Calculations on Al5InP2As3Sb (space group #1) with r2SCAN meta-GGA yield an average distance d_avg from In to the 4 nearest atoms of 2.619 angstrom.